Calculated properties

PbYbCuSe3 (Pnma) by r2SCAN meta-GGA -> n(Cu 3d) per atom summed over filled states 9.7, occupied Cu 3d band center relative to the Fermi level -2.08 eV, n(Se 4p) per atom summed over filled states 4.6, occupied Se 4p band center relative to the Fermi level -2.54 eV
CmZnPO (R-3m) by r2SCAN meta-GGA -> principal EFG component Vzz at the Zn site 2.86 ×10²¹ V/m², ηQ(Zn) 0.01, unsigned quadrupole coupling constant (QCC) of Zn 8.43 MHz, highest ν_NQR(Zn) 2.53 MHz, principal EFG component Vzz at the P site 0.133 ×10²¹ V/m², ηQ(P) 0.30
CuMnIO6 (P4_2nm) by r²SCAN + spin-orbit coupling -> orbital magnetic moment of copper with spins along c 0.044 μ_B, orbital magnetic moment of manganese with spins along c -0.011 μ_B, orbital moment of Cu for a-axis magnetisation 0.057 μ_B, orbital moment of Mn for a-axis magnetisation -0.014 μ_B
IrCu2Al4 (Cmmm) by r2SCAN meta-GGA -> density of states at the Fermi energy including spin-orbit interaction 0.23 per eV per atom, cohesive energy with SOC 4.60 eV per atom
Zr6RuCl15 (Im-3m) by r²SCAN+rVV10 -> nearest-neighbour bond length d(Zr–Ru) 2.53 Å, nearest-neighbour bond length d(Zr–Cl) 2.56 Å
Ba2Cu12Zn5 (R-3m) by r2SCAN meta-GGA -> average Bader volume of Ba 23.4 Å3, average Bader volume of Cu 15.0 Å3, average Bader volume of Zn 13.5 Å3
Fr2Pt3Te4 (Fmmm) by r²SCAN+rVV10 -> ⟨q_Bader⟩(Fr) 0.79 e, ⟨q_Bader⟩(Pt) -0.46 e, ⟨q_Bader⟩(Te) -0.04 e
C18H20CuN4O6 (P-1) by r²SCAN+rVV10 -> average Bader volume of N 13.8 Å3, average Bader volume of H 5.5 Å3, average Bader volume of Cu 11.6 Å3, average Bader volume of C 9.3 Å3, average Bader volume of O 15.8 Å3
SrMgNiF6 (P-31c) by r²SCAN+U -> unsigned quadrupole coupling constant (QCC) of Mg 1.24 MHz, highest ν_NQR(Mg) 0.373 MHz, principal EFG component Vzz at the Ni site 0.34 ×10²¹ V/m², ηQ(Ni) 0.00, unsigned quadrupole coupling constant (QCC) of Ni 1.33 MHz, highest ν_NQR(Ni) 0.663 MHz
K2Po(OH)6 (R-3) by r2SCAN meta-GGA -> n(H 1s) per atom summed over filled states 0.3, hydrogen 1s band centre (filled states only, valence band top at zero) -6.15 eV
Er7FeI12 (R-3) by r²SCAN+rVV10 -> B/G 1.51, compressional wave velocity 2.59 km s⁻¹, vt 1.53 km s⁻¹, Debye velocity 1.70 km s⁻¹, characteristic Debye temperature Θ 154 K, κph,min 0.29 W/(m K)
TaNb3Ru6 (P21/m) by r2SCAN meta-GGA -> principal EFG component Vzz at the Ta site -5.83 ×10²¹ V/m², ηQ(Ta) 0.48, unsigned quadrupole coupling constant (QCC) of Ta 447 MHz, highest ν_NQR(Ta) 93.5 MHz
La2ScTaO7 (Imma) by r2SCAN meta-GGA -> n(La 5d) per atom summed over filled states 1.1, lanthanum 5d band centre (filled states only, valence band top at zero) -2.70 eV, n(La 4f) per atom summed over filled states 0.2, lanthanum 4f band centre (filled states only, valence band top at zero) -1.67 eV, n(Sc 3d) per atom summed over filled states 1.1, scandium 3d band centre (filled states only, valence band top at zero) -2.19 eV
V2ReRu (P4/mmm) by r2SCAN meta-GGA -> 400–700 nm absorption cross section per volume of a sphere in water in the small-particle limit 8.0 μm²/μm³, 700–1350 nm absorption cross section per volume of a sphere in water in the small-particle limit 3.2 μm²/μm³
YbCuAl2 (R-3m) by r2SCAN meta-GGA -> optical reflectivity R at 450 nm 54 %, optical reflectivity R at 550 nm 55 %, optical reflectivity R at 633 nm 64 %, optical reflectivity R at 650 nm 65 %
AgSnGe2Te4 (P2/m) by r²SCAN+rVV10 -> formation energy per atom -0.09 eV per atom
LaNi4Ga (Cmmm) by r2SCAN meta-GGA -> ε″ (interband, 0.5 eV) 120, ε″ (interband, 0.75 eV) 65, ε″ (interband, 1 eV) 52, ε″ (interband, 1.25 eV) 39, ε″ (interband, 1.5 eV) 29, ε″ (interband, 2 eV) 19
Sc2PtCuAl4 (Amm2) by r2SCAN meta-GGA -> Fermi-level density of states 0.28 per eV per atom
KNa2Tl3F6 (C2/m) by r2SCAN meta-GGA -> ⟨q_Bader⟩(K) 0.88 e, ⟨q_Bader⟩(Na) 0.90 e, ⟨q_Bader⟩(Tl) 0.79 e, ⟨q_Bader⟩(F) -0.84 e
CsNH2 (P1) by r2SCAN meta-GGA -> E above hull 10 meV/atom, energy of cohesion 2.93 eV per atom, theoretical density 3.28 g/cm3; vs measured: CsNH2 (P4/nmm): density = 3.7 g/cm³
Sc4CoGa12 (Im-3m) by r2SCAN meta-GGA (remark: metallic, and in good metals electrons carry most of the heat) -> B/G 1.67, compressional wave velocity 5.20 km s⁻¹, vt 3.00 km s⁻¹, Debye velocity 3.33 km s⁻¹, characteristic Debye temperature Θ 390 K, κph,min 0.96 W/(m K)
CoV2O6·4H2O (C2/c) by r²SCAN+U -> magnetic moment per atom 0.14 μB/atom
ordered Rb3AuBr1.5Cl0.5 (C2/m) by r²SCAN+rVV10 -> formation energy per atom -1.41 eV per atom
C2H5KN3O3PS2 (P-1) by r²SCAN+rVV10 -> effective mass of electrons at an angle of 2° to the crystallographic b axis 3.2 m₀, effective mass of electrons normal to the (100) plane 9.6 m₀, electron effective mass in a direction tilted 3 degrees from the c axis 18 m₀
Ag2MnBr6 (Pnnm) by r²SCAN+U+rVV10 -> principal EFG component Vzz at the Ag site 0.86 ×10²¹ V/m², ηQ(Ag) 0.83, principal EFG component Vzz at the Mn site -1.58 ×10²¹ V/m², ηQ(Mn) 0.20, unsigned quadrupole coupling constant (QCC) of Mn 12.6 MHz, highest ν_NQR(Mn) 3.75 MHz
La2MgAg (P4/mmm) by r2SCAN meta-GGA -> 400–700 nm absorption cross section per volume of a sphere in water in the small-particle limit 23 μm²/μm³, 700–1350 nm absorption cross section per volume of a sphere in water in the small-particle limit 5.7 μm²/μm³
RbK2(CO3)2 (R-3m) by r2SCAN meta-GGA -> n(Rb 4p) per atom summed over filled states 6.0, occupied Rb 4p band center relative to the Fermi level -9.38 eV, n(K 3p) per atom summed over filled states 6.0, occupied K 3p band center relative to the Fermi level -12.17 eV, n(C 2p) per atom summed over filled states 1.3, occupied C 2p band center relative to the Fermi level -5.94 eV
Y3NiPt2Sn3 (P-62m) by r2SCAN meta-GGA -> calculated band gap with SOC 0.00 eV
KYHgCl6 (P-31c) by r²SCAN+rVV10 -> ⟨q_Bader⟩(K) 0.88 e, ⟨q_Bader⟩(Y) 2.19 e, ⟨q_Bader⟩(Hg) 0.98 e, ⟨q_Bader⟩(Cl) -0.67 e
Cs4HgP2S8 (P-1) by r²SCAN + spin-orbit coupling -> energy separation of the spin-split valence bands 0.00 meV, valence-band spin-splitting coefficient α 0.00 eV Å, conduction-band spin splitting 0.00 meV, spin-splitting parameter α of the conduction band 0.00 eV Å
SrCoGe3 (Cmmm) by r2SCAN meta-GGA -> Sr 4d contribution to N(EF) in states per eV per Sr atom 0.24, Co 3d contribution to N(EF) in states per eV per Co atom 1.12, Ge 4s contribution to N(EF) in states per eV per Ge atom 0.041, Ge 4p contribution to N(EF) in states per eV per Ge atom 0.26
Sc2CoNi3 (R-3m) by r2SCAN meta-GGA -> perceptual lightness L* 83, redness (a*) -1, b* (CIELAB color) 6, chroma in the CIE L*a*b* colour space 6